Calculated properties

crystal  method  remark  result  measured
interface of GaAs with GaP on a (001) GaAs₀.₆P₀.₄ substrate  HSE06 with spin–orbit coupling  -  conduction band offset (GaP relative to GaAs) -0.000771 eV; valence band offset (GaAs relative to GaP) 0.457 eV; computed energy gap of GaAs 1.39 eV; computed energy gap of GaP 1.85 eV  -
interface of SiGe (Ge fraction 0.75) with SiGe (Ge fraction 0.21875) on a (110) Si₀.₅₆₂₅Ge₀.₄₃₇₅ substrate  HSE06 with spin–orbit coupling  -  conduction band offset (Si₀.₇₈₁₂₅Ge₀.₂₁₈₇₅ relative to Si₀.₂₅Ge₀.₇₅) -0.245 eV; valence band offset (Si₀.₂₅Ge₀.₇₅ relative to Si₀.₇₈₁₂₅Ge₀.₂₁₈₇₅) 0.478 eV; computed energy gap of Si₀.₂₅Ge₀.₇₅ 0.773 eV; computed energy gap of Si₀.₇₈₁₂₅Ge₀.₂₁₈₇₅ 1.01 eV  -
interface of Si with Si₀.₇₁₈₇₅Ge₀.₁₈₇₅Sn₀.₀₉₃₇₅ on a (001) Si₀.₆₈₇₅Ge₀.₃₁₂₅ substrate  HSE06 with spin–orbit coupling  -  conduction band offset (Si₀.₇₁₈₇₅Ge₀.₁₈₇₅Sn₀.₀₉₃₇₅ relative to Si) 0.231 eV; computed energy gap of Si 0.918 eV; computed energy gap of Si₀.₇₁₈₇₅Ge₀.₁₈₇₅Sn₀.₀₉₃₇₅ 0.742 eV  -
interface of β-(In₀.₂₅Ga₀.₇₅)₂O₃ with β-(In₀.₁₂₅Ga₀.₈₇₅)₂O₃ on a (001) β-Al₀.₅In₀.₅GaO₃ substrate  a dielectric-dependent hybrid with spin–orbit coupling  -  conduction band offset (β-(In0.125Ga0.875)2O3 relative to β-(In0.25Ga0.75)2O3) 0.105 eV; computed energy gap of β-(In0.25Ga0.75)2O3 4.52 eV; computed energy gap of β-(In0.125Ga0.875)2O3 4.66 eV  -
GaP/Al0.3125Ga0.6875P on GaP(001)  HSE06 with spin–orbit coupling  -  conduction band offset (Al₀.₃₁₂₅Ga₀.₆₈₇₅P relative to GaP) -0.183 eV; valence band offset (GaP relative to Al₀.₃₁₂₅Ga₀.₆₈₇₅P) 0.182 eV; computed energy gap of GaP 2.22 eV; computed energy gap of Al₀.₃₁₂₅Ga₀.₆₈₇₅P 2.22 eV  -
interface of La₀.₅Y₀.₅Al₀.₇₅Sc₀.₂₅O₃ with KTaO₃ on a (001) SrTiO₃ substrate  a dielectric-dependent hybrid with spin–orbit coupling  this method failed a lab check: barrier for electrons  conduction band offset (KTaO₃ relative to La₀.₅Y₀.₅Al₀.₇₅Sc₀.₂₅O₃) -3.10 eV  -
interface of InAlAs (In fraction 0.875) with InAlAs (In fraction 0.375) on a (110) In₀.₈₇₅Al₀.₁₂₅P substrate  HSE06 with spin–orbit coupling  -  conduction band offset (In₀.₃₇₅Al₀.₆₂₅As relative to In₀.₈₇₅Al₀.₁₂₅As) 0.635 eV; valence band offset (In₀.₈₇₅Al₀.₁₂₅As relative to In₀.₃₇₅Al₀.₆₂₅As) 0.448 eV; computed energy gap of In₀.₈₇₅Al₀.₁₂₅As 0.622 eV; computed energy gap of In₀.₃₇₅Al₀.₆₂₅As 1.70 eV  -
Al0.375Ga0.625As0.6875P0.3125/In0.3125Al0.6875As0.875P0.125 on AlAs(001)  HSE06 with spin–orbit coupling  -  conduction band offset (In₀.₃₁₂₅Al₀.₆₈₇₅As₀.₈₇₅P₀.₁₂₅ relative to Al₀.₃₇₅Ga₀.₆₂₅As₀.₆₈₇₅P₀.₃₁₂₅) -0.0631 eV; valence band offset (Al₀.₃₇₅Ga₀.₆₂₅As₀.₆₈₇₅P₀.₃₁₂₅ relative to In₀.₃₁₂₅Al₀.₆₈₇₅As₀.₈₇₅P₀.₁₂₅) 0.0469 eV; computed energy gap of Al₀.₃₇₅Ga₀.₆₂₅As₀.₆₈₇₅P₀.₃₁₂₅ 1.85 eV; computed energy gap of In₀.₃₁₂₅Al₀.₆₈₇₅As₀.₈₇₅P₀.₁₂₅ 1.83 eV  -
interface of GaAs with Al₀.₆₈₇₅Ga₀.₃₁₂₅As₀.₇₅P₀.₂₅ on a (110) GaAs₀.₁₂₅P₀.₈₇₅ substrate  HSE06 with spin–orbit coupling  -  conduction band offset (Al₀.₆₈₇₅Ga₀.₃₁₂₅As₀.₇₅P₀.₂₅ relative to GaAs) -0.231 eV; valence band offset (GaAs relative to Al₀.₆₈₇₅Ga₀.₃₁₂₅As₀.₇₅P₀.₂₅) 0.563 eV; computed energy gap of GaAs 1.23 eV; computed energy gap of Al₀.₆₈₇₅Ga₀.₃₁₂₅As₀.₇₅P₀.₂₅ 1.56 eV  -
interface of In₀.₀₆₂₅Al₀.₄₃₇₅Ga₀.₅P with GaP on a (001) GaP substrate  HSE06 with spin–orbit coupling  -  conduction band offset (GaP relative to In₀.₀₆₂₅Al₀.₄₃₇₅Ga₀.₅P) 0.269 eV; valence band offset (In₀.₀₆₂₅Al₀.₄₃₇₅Ga₀.₅P relative to GaP) -0.207 eV; computed energy gap of In₀.₀₆₂₅Al₀.₄₃₇₅Ga₀.₅P 2.16 eV; computed energy gap of GaP 2.22 eV  -
interface of SiGe (Ge fraction 0.5) with Si on a (001) Si₀.₅Ge₀.₅ substrate  HSE06 with spin–orbit coupling  -  conduction band offset (Si relative to Si₀.₅Ge₀.₅) -0.440 eV; valence band offset (Si₀.₅Ge₀.₅ relative to Si) 0.264 eV; computed energy gap of Si₀.₅Ge₀.₅ 0.968 eV; computed energy gap of Si 0.793 eV  the interface of Si with Si0.5Ge0.5: conduction band offset = 130 meV (Si0.5Ge0.5's edge is the higher, film, strained, on Si0.75Ge0.25 buffer, error 60 meV, in situ x-ray photoemission), valence band offset = 240 meV, or 0.24 eV (Si0.5Ge0.5's edge is the higher, film, strained, on Si0.75Ge0.25 buffer, error 60 meV, in situ x-ray photoemission)
interface of β-(In₀.₁₂₅Ga₀.₈₇₅)₂O₃ with β-AlGaO₃ on a (2̄01) β-Ga₂O₃ substrate  a dielectric-dependent hybrid with spin–orbit coupling  -  conduction band offset (β-AlGaO3 relative to β-(In0.125Ga0.875)2O3) 0.885 eV; computed energy gap of β-(In0.125Ga0.875)2O3 4.87 eV; computed energy gap of β-AlGaO₃ 6.05 eV  -
interface of MgZnO (Mg fraction 0.375) with ZnO on a (0001) ZnO substrate  HSE06 with spin–orbit coupling  -  conduction band offset (ZnO relative to Mg₀.₃₇₅Zn₀.₆₂₅O) -0.535 eV; computed energy gap of Mg₀.₃₇₅Zn₀.₆₂₅O 3.34 eV; computed energy gap of ZnO 2.47 eV  -
In0.6875Al0.3125P/GaAs0.8125Sb0.1875 on In0.6875Al0.3125P(001)  HSE06 with spin–orbit coupling  -  conduction band offset (GaAs₀.₈₁₂₅Sb₀.₁₈₇₅ relative to In₀.₆₈₇₅Al₀.₃₁₂₅P) -0.379 eV; valence band offset (In₀.₆₈₇₅Al₀.₃₁₂₅P relative to GaAs₀.₈₁₂₅Sb₀.₁₈₇₅) -0.820 eV; computed energy gap of In₀.₆₈₇₅Al₀.₃₁₂₅P 2.10 eV; computed energy gap of GaAs₀.₈₁₂₅Sb₀.₁₈₇₅ 0.902 eV  -
interface of Ba₀.₅Pb₀.₅TiO₃ with KTa₀.₂₅Nb₀.₇₅O₃ on a (001) Ba₀.₅Pb₀.₅Zr₀.₅Ge₀.₅O₃ substrate  a dielectric-dependent hybrid with spin–orbit coupling  this method failed a lab check: barrier for electrons  conduction band offset (KTa₀.₂₅Nb₀.₇₅O₃ relative to Ba₀.₅Pb₀.₅TiO₃) -0.333 eV  -
interface of SiGe (Ge fraction 0.5) with SiSn (Sn fraction 0.125) on a (001) Si₀.₅Ge₀.₅ substrate  HSE06 with spin–orbit coupling  -  conduction band offset (Si₀.₈₇₅Sn₀.₁₂₅ relative to Si₀.₅Ge₀.₅) -0.161 eV; valence band offset (Si₀.₅Ge₀.₅ relative to Si₀.₈₇₅Sn₀.₁₂₅) 0.0367 eV; computed energy gap of Si₀.₅Ge₀.₅ 0.968 eV; computed energy gap of Si₀.₈₇₅Sn₀.₁₂₅ 0.844 eV  -
interface of GaAs with Al₀.₇₅Ga₀.₂₅As₀.₈₁₂₅P₀.₁₈₇₅ on a (001) GaAs substrate  HSE06 with spin–orbit coupling  -  conduction band offset (Al₀.₇₅Ga₀.₂₅As₀.₈₁₂₅P₀.₁₈₇₅ relative to GaAs) 0.130 eV; valence band offset (GaAs relative to Al₀.₇₅Ga₀.₂₅As₀.₈₁₂₅P₀.₁₈₇₅) 0.506 eV; computed energy gap of GaAs 1.30 eV; computed energy gap of Al₀.₇₅Ga₀.₂₅As₀.₈₁₂₅P₀.₁₈₇₅ 1.94 eV  -
interface of GaAsP (P fraction 0.9375) with Al₀.₇₅Ga₀.₂₅P₀.₅₆₂₅Sb₀.₄₃₇₅ on a (001) In₀.₃₇₅Al₀.₆₂₅P substrate  HSE06 with spin–orbit coupling  -  conduction band offset (Al₀.₇₅Ga₀.₂₅P₀.₅₆₂₅Sb₀.₄₃₇₅ relative to GaAs₀.₀₆₂₅P₀.₉₃₇₅) -0.0298 eV; valence band offset (GaAs₀.₀₆₂₅P₀.₉₃₇₅ relative to Al₀.₇₅Ga₀.₂₅P₀.₅₆₂₅Sb₀.₄₃₇₅) -0.429 eV; computed energy gap of GaAs₀.₀₆₂₅P₀.₉₃₇₅ 1.68 eV; computed energy gap of Al₀.₇₅Ga₀.₂₅P₀.₅₆₂₅Sb₀.₄₃₇₅ 1.23 eV  -
β-Al0.25In0.5Ga1.25O3/β-Al0.75In0.5Ga0.75O3 on β-Al0.25In0.5Ga1.25O3(001)  a dielectric-dependent hybrid with spin–orbit coupling  -  conduction band offset (β-Al₀.₇₅In₀.₅Ga₀.₇₅O₃ relative to β-Al₀.₂₅In₀.₅Ga₁.₂₅O₃) 0.188 eV; computed energy gap of β-Al₀.₂₅In₀.₅Ga₁.₂₅O₃ 4.53 eV; computed energy gap of β-Al₀.₇₅In₀.₅Ga₀.₇₅O₃ 4.84 eV  -
Al0.375Ga0.625As/Al0.9375Ga0.0625As on GaAs(001)  HSE06 with spin–orbit coupling  -  conduction band offset (Al₀.₉₃₇₅Ga₀.₀₆₂₅As relative to Al₀.₃₇₅Ga₀.₆₂₅As) -0.176 eV; valence band offset (Al₀.₃₇₅Ga₀.₆₂₅As relative to Al₀.₉₃₇₅Ga₀.₀₆₂₅As) 0.331 eV; computed energy gap of Al₀.₃₇₅Ga₀.₆₂₅As 1.81 eV; computed energy gap of Al₀.₉₃₇₅Ga₀.₀₆₂₅As 1.97 eV  -
interface of InGaAs (In fraction 0.9375) with In₀.₈₁₂₅Al₀.₁₈₇₅As₀.₃₁₂₅P₀.₆₈₇₅ on a (001) InP substrate  HSE06 with spin–orbit coupling  -  conduction band offset (In₀.₈₁₂₅Al₀.₁₈₇₅As₀.₃₁₂₅P₀.₆₈₇₅ relative to In₀.₉₃₇₅Ga₀.₀₆₂₅As) 0.568 eV; valence band offset (In₀.₉₃₇₅Ga₀.₀₆₂₅As relative to In₀.₈₁₂₅Al₀.₁₈₇₅As₀.₃₁₂₅P₀.₆₈₇₅) 0.499 eV; computed energy gap of In₀.₉₃₇₅Ga₀.₀₆₂₅As 0.346 eV; computed energy gap of In₀.₈₁₂₅Al₀.₁₈₇₅As₀.₃₁₂₅P₀.₆₈₇₅ 1.41 eV  -
interface of In₀.₃₁₂₅Al₀.₆₈₇₅As₀.₁₂₅P₀.₁₂₅Sb₀.₇₅ with GaSb on a (001) GaSb substrate  HSE06 with spin–orbit coupling  -  conduction band offset (GaSb relative to In₀.₃₁₂₅Al₀.₆₈₇₅As₀.₁₂₅P₀.₁₂₅Sb₀.₇₅) -0.373 eV; valence band offset (In₀.₃₁₂₅Al₀.₆₈₇₅As₀.₁₂₅P₀.₁₂₅Sb₀.₇₅ relative to GaSb) -0.423 eV; computed energy gap of In₀.₃₁₂₅Al₀.₆₈₇₅As₀.₁₂₅P₀.₁₂₅Sb₀.₇₅ 1.39 eV; computed energy gap of GaSb 0.589 eV  -
interface of Si with SiGe (Ge fraction 0.53125) on a (110) Si substrate  HSE06 with spin–orbit coupling  -  conduction band offset (Si₀.₄₆₈₇₅Ge₀.₅₃₁₂₅ relative to Si) 0.115 eV; valence band offset (Si relative to Si₀.₄₆₈₇₅Ge₀.₅₃₁₂₅) -0.574 eV; computed energy gap of Si 1.12 eV; computed energy gap of Si₀.₄₆₈₇₅Ge₀.₅₃₁₂₅ 0.663 eV  -
interface of InGaSb (In fraction 0.4375) with AlGaSb (Al fraction 0.875) on a (001) In₀.₅₆₂₅Al₀.₄₃₇₅Sb substrate  HSE06 with spin–orbit coupling  -  conduction band offset (Al₀.₈₇₅Ga₀.₁₂₅Sb relative to In₀.₄₃₇₅Ga₀.₅₆₂₅Sb) 0.630 eV; valence band offset (In₀.₄₃₇₅Ga₀.₅₆₂₅Sb relative to Al₀.₈₇₅Ga₀.₁₂₅Sb) 0.310 eV; computed energy gap of In₀.₄₃₇₅Ga₀.₅₆₂₅Sb 0.0959 eV; computed energy gap of Al₀.₈₇₅Ga₀.₁₂₅Sb 1.04 eV  -
interface of Ge with SiGe (Ge fraction 0.59375) on a (110) Si₀.₄₀₆₂₅Ge₀.₅₉₃₇₅ substrate  HSE06 with spin–orbit coupling  -  conduction band offset (Si₀.₄₀₆₂₅Ge₀.₅₉₃₇₅ relative to Ge) -0.0524 eV; valence band offset (Ge relative to Si₀.₄₀₆₂₅Ge₀.₅₉₃₇₅) 0.430 eV; computed energy gap of Ge 0.589 eV; computed energy gap of Si₀.₄₀₆₂₅Ge₀.₅₉₃₇₅ 0.967 eV  -
interface of AlGaP (Al fraction 0.4375) with GaP on a (001) GaP substrate  HSE06 with spin–orbit coupling  -  conduction band offset (GaP relative to Al₀.₄₃₇₅Ga₀.₅₆₂₅P) 0.256 eV; valence band offset (Al₀.₄₃₇₅Ga₀.₅₆₂₅P relative to GaP) -0.254 eV; computed energy gap of Al₀.₄₃₇₅Ga₀.₅₆₂₅P 2.22 eV; computed energy gap of GaP 2.22 eV  -
interface of AlSb with InAsSb (Sb fraction 0.25) on a (001) GaSb substrate  HSE06 with spin–orbit coupling  -  conduction band offset (InAs₀.₇₅Sb₀.₂₅ relative to AlSb) -1.32 eV; valence band offset (AlSb relative to InAs₀.₇₅Sb₀.₂₅) -0.0739 eV; computed energy gap of AlSb 1.46 eV; computed energy gap of InAs₀.₇₅Sb₀.₂₅ 0.0587 eV  -
interface of Sr₀.₅Ca₀.₅Zr₀.₅Ti₀.₅O₃ with KTa₀.₇₅Nb₀.₂₅O₃ on a (001) SrTiO₃ substrate  a dielectric-dependent hybrid with spin–orbit coupling  this method failed a lab check: barrier for electrons  conduction band offset (KTa₀.₇₅Nb₀.₂₅O₃ relative to Sr₀.₅Ca₀.₅Zr₀.₅Ti₀.₅O₃) -1.08 eV  -
interface of SiGe (Ge fraction 0.34375) with Ge on a (001) Si₀.₅Ge₀.₅ substrate  HSE06 with spin–orbit coupling  -  conduction band offset (Ge relative to Si₀.₆₅₆₂₅Ge₀.₃₄₃₇₅) 0.379 eV; valence band offset (Si₀.₆₅₆₂₅Ge₀.₃₄₃₇₅ relative to Ge) -0.613 eV; computed energy gap of Si₀.₆₅₆₂₅Ge₀.₃₄₃₇₅ 0.916 eV; computed energy gap of Ge 0.681 eV  -
interface of InGaAs (In fraction 0.75) with GaSb on a (001) GaSb substrate  HSE06 with spin–orbit coupling  -  conduction band offset (GaSb relative to In₀.₇₅Ga₀.₂₅As) 0.875 eV; valence band offset (In₀.₇₅Ga₀.₂₅As relative to GaSb) -0.479 eV; computed energy gap of In₀.₇₅Ga₀.₂₅As 0.194 eV; computed energy gap of GaSb 0.589 eV  -
interface of In₀.₈₁₂₅Ga₀.₁₈₇₅As₀.₃₁₂₅P₀.₆₈₇₅ with In₀.₈₁₂₅Ga₀.₁₈₇₅As₀.₅P₀.₅ on a (001) InP substrate  HSE06 with spin–orbit coupling  -  conduction band offset (In₀.₈₁₂₅Ga₀.₁₈₇₅As₀.₅P₀.₅ relative to In₀.₈₁₂₅Ga₀.₁₈₇₅As₀.₃₁₂₅P₀.₆₈₇₅) -0.0673 eV; valence band offset (In₀.₈₁₂₅Ga₀.₁₈₇₅As₀.₃₁₂₅P₀.₆₈₇₅ relative to In₀.₈₁₂₅Ga₀.₁₈₇₅As₀.₅P₀.₅) -0.0917 eV; computed energy gap of In₀.₈₁₂₅Ga₀.₁₈₇₅As₀.₃₁₂₅P₀.₆₈₇₅ 1.10 eV; computed energy gap of In₀.₈₁₂₅Ga₀.₁₈₇₅As₀.₅P₀.₅ 0.938 eV  -
interface of In₀.₁₈₇₅Al₀.₁₂₅Ga₀.₆₈₇₅As with In₀.₆₈₇₅Ga₀.₃₁₂₅As₀.₁₂₅P₀.₈₇₅ on a (001) GaAs substrate  HSE06 with spin–orbit coupling  -  conduction band offset (In₀.₆₈₇₅Ga₀.₃₁₂₅As₀.₁₂₅P₀.₈₇₅ relative to In₀.₁₈₇₅Al₀.₁₂₅Ga₀.₆₈₇₅As) -0.0230 eV; valence band offset (In₀.₁₈₇₅Al₀.₁₂₅Ga₀.₆₈₇₅As relative to In₀.₆₈₇₅Ga₀.₃₁₂₅As₀.₁₂₅P₀.₈₇₅) 0.300 eV; computed energy gap of In₀.₁₈₇₅Al₀.₁₂₅Ga₀.₆₈₇₅As 1.23 eV; computed energy gap of In₀.₆₈₇₅Ga₀.₃₁₂₅As₀.₁₂₅P₀.₈₇₅ 1.51 eV  -